Simulation summary

formula & space group & system & functional & remark & result & measured \\
\hline
NaAl$_{7}$Ge (sodium aluminum germanide) & P4/nmm & - & r2SCAN+rVV10 & - & magnetic moment 0.0 μB per atom & - \\
Ba$_{16}$GdSc$_{15}$O$_{40}$ (barium gadolinium scandium oxide) & P1 & (10$\bar{1}$) facet & r2SCAN & - & E$_{surf}$ 0.9 J/m² & - \\
B$_{2}$O$_{3}$-I & - & - & r2SCAN & - & hole self-trapping energy 0.82 eV; single-particle level of the hole polaron measured from the VBM 2.23 eV & - \\
Sr4Ga6O12(O2) & R3m & (10-11) surface & r2SCAN & may be polar & E$_{surf}$ 1.1 J/m² & - \\
Mo2P & Pnma & (010) surface & r2SCAN & - & E$_{surf}$ 2.3 J/m² & - \\
Cu2Mg7Ti9N18 & C2/m & - & r2SCAN & the magnetic order is undecided & magnetic moment 0.1 μB per atom & - \\
GdMgAlO4 & Pmc21 & - & r2SCAN & - & bulk modulus B$_{0}$ 184 GPa & - \\
intermetallic LaIrGa & Pnma & - & r2SCAN & - & formation energy from the elements -0.9 eV atom⁻¹ & - \\
Ta$_{6}$Ga$_{2}$Ge$_{9}$As(100) & C2 & - & LDA & - & E$_{surf}$ 2.1 J/m² & - \\
Hg$_{2}$Sc$_{4}$N$_{3}$ (mercury scandium nitride) & P$\bar{3}$m1 & - & r2SCAN & - & surface energy weighted by Wulff facet area fractions 1.06 J/m²; percentage of total facet area from the dominant form in the equilibrium morphology 63 %; flatness of the equilibrium crystal shape 1.13; particle elongation (Gibbs–Wulff construction) 1; equilibrium morphology sphericity 0.86; energy of formation of a 5 nm nanocrystal -1.419 eV atom⁻¹ & - \\
Ba4Y3F17 & R-3 & - & HSE06 & - & computed minimum direct band gap 8.59 eV; bandgap calculated with spin–orbit coupling (SOC) 8.58 eV & - \\
hcp Cd(10$\bar{1}$0) & P6$_{3}$/mmc & - & r2SCAN+rVV10 & - & work function φ 4.1 eV & Cd (P63/mmc): work function = 4.1 eV (value at 0 K) \\